{"formula": "MgZn5S4Se2", "sg": "P3m1", "case": "-1% biaxial strain in the (0001) plane", "xc": "PBEsol+D3(BJ)", "calculated smallest valence-to-conduction band gap at the same k-point [eV]": 1.896}
{"formula": "SnZnSe3", "sg": "R-3", "xc": "r2SCAN meta-GGA", "remark": "without LO-TO splitting", "maximum zone-center phonon frequency (no LO-TO splitting) [cm⁻¹]": 244}
{"formula": "AlCu3", "sg": "I4/mmm", "xc": "SG4", "mean density of states in a window of roughly ±0.2 eV centred on EF [states/eV per atom]": 0.312, "Fermi velocity averaged over the Fermi surface [10⁵ m/s]": 9.574}
{"formula": "beta-diniobium carbide", "xc": "HSE06 hybrid DFT", "V/N [Å³ per atom]": 13.8}
{"formula": "Cd2Zn3SeTe4", "sg": "R3m", "xc": "r2SCAN meta-GGA", "lowest ω_opt(Γ) (< 0 if imaginary) [cm⁻¹]": 25.61, "Tr(κL)/3 at 300 K [W/(m·K)]": 5.572, "κL perpendicular to c at 300 K [W/(m·K)]": 6.231, "average lattice thermal conductivity of the isotopically pure crystal at 300 K [W/(m·K)]": 5.702}
{"formula": "BiIrLiAsO6", "sg": "R3", "xc": "HSE06 hybrid DFT", "B0 [GPa]": 103}
{"formula": "Ga2CuPd2Y", "sg": "P-3m1", "xc": "r2SCAN-L", "mean density of states in a window of roughly ±0.2 eV centred on EF [states/eV per atom]": 0.447}
{"formula": "3R-molybdenum disulfide", "case": "uniaxial strain ε = -1.5% along [11-20]", "xc": "r2SCAN+D3(BJ)", "lowest ω_opt(Γ) (< 0 if imaginary) [cm⁻¹]": 289.6}
{"formula": "Hf5Si", "sg": "R32", "case": "constrained to the Ti5Si lattice", "xc": "DFT-LDA", "mean density of states in a window of roughly ±0.2 eV centred on EF [states/eV per atom]": 0.718}
{"formula": "AlNaGeO4", "sg": "I-4", "xc": "DFT (PBEsol)", "lowest ω_opt(Γ) (< 0 if imaginary) [cm⁻¹]": 125.6, "average high-frequency dielectric constant": 2.662, "long-wavelength refractive index n∞ averaged over polarisation directions": 1.632, "birefringence n∥ − n⊥ relative to the optic axis": 0.015}
{"formula": "MnIrCo4", "sg": "F-43m", "xc": "HSE06 hybrid DFT", "calculated band gap [eV]": 0.00}
{"formula": "Al2In3As5", "sg": "R3m", "xc": "SevenNet-l3i5+D3(BJ) (machine-learned potential)", "remark": "without LO-TO splitting", "maximum zone-center phonon frequency (no LO-TO splitting) [cm⁻¹]": 347}
{"formula": "SnSi3", "sg": "P-3m1", "case": "P = 3 GPa", "xc": "PET-OMat-S (machine-learned potential)", "Tr(κL)/3 at 300 K [W/(m·K)]": 34.76, "κL perpendicular to c at 300 K [W/(m·K)]": 39.03, "lattice thermal conductivity κL along c at 300 K [W/(m·K)]": 26.21, "average lattice thermal conductivity of the isotopically pure crystal at 300 K [W/(m·K)]": 37.54}
{"formula": "HfZnSb", "sg": "P4/nmm", "xc": "DFT (PBEsol)", "remark": "without LO-TO splitting", "maximum zone-center phonon frequency (no LO-TO splitting) [cm⁻¹]": 191}
{"formula": "InAuZr", "sg": "F-43m", "xc": "HSEsol", "calculated band gap [eV]": 0.70}
{"formula": "NbBSe", "sg": "R-3m", "xc": "r2SCAN+D3(BJ)", "a-axis length [angstrom]": 3.238, "c-axis lattice parameter [angstrom]": 29.66, "mass per unit volume [g/cc]": 6.758, "mean distance to the closest neighbouring atom [angstrom]": 2.294}